Crystal	Symmetry	Functional	Lightness in the CIE L*a*b* color space	a* value	CIELAB b*	CIELAB chroma C*
La-Zn-In-Al compound La$_{2}$Zn$_{3}$InAl$_{4}$	P$\bar{4}$m2, no. 115	r2SCAN meta-GGA	81	1	-1	2
Ti-Zn-Sn compound TiZnSn	Cmmm, no. 65	r2SCAN meta-GGA	77	-1	3	3
CaIr5P2	Immm	r2SCAN meta-GGA	80	-3	7	8
Mg-Pt-Zn compound MgPtZn	P$\bar{6}$m2, no. 187	r2SCAN meta-GGA	86	-3	4	5
Y-Ru-Cu compound YRuCu	Imma, no. 74	r2SCAN meta-GGA	82	-2	5	6
cubic perovskite ScRh$_{3}$B	-	r2SCAN meta-GGA	80	-2	-6	6
CsZn₃F₉	P6/mmm	r2SCAN meta-GGA	65	-13	31	34
Ba-Ca-Ag compound Ba$_{3}$CaAg$_{4}$	P4/mmm, no. 123	r2SCAN meta-GGA	70	-4	-8	9